First-principles data

SrPd₂SnAs (space group P4/nmm, No. 129) by r2SCAN meta-GGA -> Vzz at the As nucleus -11.8 ×10²¹ V/m², asymmetry parameter of the electric field gradient at As 0.00, absolute value of the nuclear quadrupole coupling constant of arsenic 88.9 MHz, frequency of the uppermost As NQR line 44.4 MHz
CaFe4(PO4)4 (space group P-1) by r2SCAN+U -> Vzz at the Ca nucleus 5.38 ×10²¹ V/m², asymmetry parameter of the electric field gradient at Ca 0.47, absolute value of the nuclear quadrupole coupling constant of calcium 5.31 MHz, frequency of the uppermost Ca NQR line 1.11 MHz
InCr(BO₃)₂ (space group R-3, No. 148) by r2SCAN+U -> Vzz at the O nucleus -8.17 ×10²¹ V/m², asymmetry parameter of the electric field gradient at O 0.27, absolute value of the nuclear quadrupole coupling constant of oxygen 5.06 MHz, frequency of the uppermost O NQR line 1.50 MHz
BiPtScO₆ (space group P4₂nm, No. 102) by r2SCAN meta-GGA -> Vzz at the Bi nucleus 15.6 ×10²¹ V/m², asymmetry parameter of the electric field gradient at Bi 0.59, absolute value of the nuclear quadrupole coupling constant of bismuth 160 MHz, frequency of the uppermost Bi NQR line 25.8 MHz, Vzz at the Sc nucleus 2.41 ×10²¹ V/m², asymmetry parameter of the electric field gradient at Sc 0.83
Ti₉S₂ (space group I4₁/amd, No. 141) by r2SCAN meta-GGA -> Vzz at the S nucleus -1.81 ×10²¹ V/m², asymmetry parameter of the electric field gradient at S 0.68, absolute value of the nuclear quadrupole coupling constant of sulfur 3.03 MHz, frequency of the uppermost S NQR line 1.63 MHz
Ba₂NdIrO₆ (space group Fm-3m, No. 225) by r2SCAN meta-GGA -> Vzz at the Ba nucleus 0.00 ×10²¹ V/m², Vzz at the Nd nucleus 0.00 ×10²¹ V/m², Vzz at the Ir nucleus 0.00 ×10²¹ V/m², Vzz at the O nucleus 5.99 ×10²¹ V/m², asymmetry parameter of the electric field gradient at O 0.00, absolute value of the nuclear quadrupole coupling constant of oxygen 3.71 MHz
ordered Sr₀.₅Ca₀.₅SnO₃ (space group Pmn2₁, No. 31) by r2SCAN meta-GGA -> Vzz at the Sr nucleus -5.67 ×10²¹ V/m², asymmetry parameter of the electric field gradient at Sr 0.43, absolute value of the nuclear quadrupole coupling constant of strontium 41.8 MHz, frequency of the uppermost Sr NQR line 6.86 MHz, Vzz at the Ca nucleus -2.21 ×10²¹ V/m², asymmetry parameter of the electric field gradient at Ca 0.14
CeBr₄ (cerium tetrabromide) (space group P2/c, No. 13) by r2SCAN+rVV10 -> Vzz at the Ce nucleus -5.99 ×10²¹ V/m², asymmetry parameter of the electric field gradient at Ce 0.84
MgHf2Ti (space group P4/mmm) by r2SCAN meta-GGA -> Vzz at the Mg nucleus -1.71 ×10²¹ V/m², asymmetry parameter of the electric field gradient at Mg 0.00, absolute value of the nuclear quadrupole coupling constant of magnesium 8.24 MHz, frequency of the uppermost Mg NQR line 2.47 MHz, Vzz at the Hf nucleus -3.19 ×10²¹ V/m², asymmetry parameter of the electric field gradient at Hf 0.00
FrAtCl₂ (space group R-3m, No. 166) by r2SCAN+rVV10 -> Vzz at the Fr nucleus 6.45 ×10²¹ V/m², asymmetry parameter of the electric field gradient at Fr 0.00, Vzz at the At nucleus 395 ×10²¹ V/m², asymmetry parameter of the electric field gradient at At 0.00, Vzz at the Cl nucleus 20.0 ×10²¹ V/m², asymmetry parameter of the electric field gradient at Cl 0.00
Rb2NaGaI4 (space group P2/m) by r2SCAN+rVV10 -> Vzz at the Na nucleus 0.152 ×10²¹ V/m², asymmetry parameter of the electric field gradient at Na 0.04, absolute value of the nuclear quadrupole coupling constant of sodium 0.383 MHz, frequency of the uppermost Na NQR line 0.192 MHz, Vzz at the Ga nucleus 0.46 ×10²¹ V/m², asymmetry parameter of the electric field gradient at Ga 0.14
PtRhTe₂ (space group R3m, No. 160) by r2SCAN+rVV10 -> Vzz at the Rh nucleus -0.82 ×10²¹ V/m², asymmetry parameter of the electric field gradient at Rh 0.00